reduction half-reaction of [TiF2(OH)3(H2O)]⁻ in aqueous solution, [TiF2(OH)3(H2O)]⁻ + H⁺ + e⁻ → [TiF2(OH)2(H2O)2]⁻
functional: ωB97M-V/C-PCM//B3LYP-D4 with no outer waters
remark: the same calculation in ωB97M-V/SMD missed its lab check
standard reduction potential vs SHE: -0.46 V